Simulation summary

We ran rVV10 on Bi3SbS2Te4 [Pm] and found that its formation energy from the elements is -0.3 eV per atom.
We ran SCAN0 on InAlGa6As6Sb2 [Pm] and found that its theoretical bandgap energy is 1.2 eV.
We ran HSE06 on Ta_Ti in TiSi2 (titanium disilicide) [C2/c] (1/10 substitution) and found that its DOS near EF (about ±0.4 eV) is 0.229 states/eV per atom.
We ran WC on a (10-10) slab of RbNiBr3 (rubidium nickel tribromide) [P6_3/mmc] (6.3 Å thick) (remark: not the ground state) and found that its ionisation energy is 4.7 eV.
We ran r2SCAN on As_Ge (8-fold site) in Zn4CaGe3 [P4/mmm] (1/12 substitution) and found that its length of lattice vector a is 4.363 Å, its unit-cell parameter c is 7.877 Å, its average bond length at the dopant site (8 nearest neighbors) is 2.647 Å and its relative change in volume per atom is 0.726 %.
When Se_S^{0} (site 6 of 7) in HgCd7S7Se [R3m] (pure-element reservoirs, 48-atom supercell) is calculated with MS1 (remark: doubtful: it includes the strain energy of another functional's geometry), the formation energy E_f is 0.1 eV.
When S_F (site 1 of 3) in Au2MgF8 [C2/m] (1/24 substitution) is calculated with rVV10, the substitution energy is 3.4 eV.
When a (100) slab of PtNa2S2 [Cmc2_1] (5.3 Å thick) is calculated with TASK, the E_vac − EF is 4.1 eV.
We ran PBEsol on In4AlBP4As2 [P1] and found that its atomic volume is 22 Å3/atom.
When H_i^{0} in BiSr3S4 [I4/mmm] (32 atoms per supercell) is calculated with r2SCAN, the DOS near EF (about ±0.4 eV) is 0.126 states/eV per atom.
We ran HSE06 on a (110) slab of InCu2Hf [Fm-3m] (6.7 Å thick) and found that its DOS near EF (about ±0.2 eV) is 0.526 states/eV per atom.
When Y3N2 [R-3m] is calculated with GAM, the DOS near EF (about ±0.2 eV) is 0.623 states/eV per atom.
When AgRa2ReO6 [Fm-3m] is calculated with OFR2, the formation energy from the elements is -2.0 eV per atom.
When Al4NiIr2Ru [P4mm] is calculated with HSE06, the DOS near EF (about ±0.2 eV) is 0.155 states/eV per atom.
We ran r2SCAN on v_K^{0} in KSO4 [P-1] (24 atoms per supercell) and found that its theoretical widest band gap in the vicinity of the Fermi level is 4.093 eV and its theoretical highest occupied to lowest unoccupied eigenvalue gap is 0.577 eV.
We ran HSE06 on Ca2C3 [Pnnm] and found that its G_Hill is 14.29 GPa, its Young's modulus E in the Hill approximation is 39.93 GPa, its Hill-averaged Poisson ratio is 0.397, its isotropic aggregate VP is 6.100 km s⁻¹, its S-wave velocity of the polycrystalline material is 2.521 km s⁻¹ and its θD from the mean sound velocity is 329.2 K.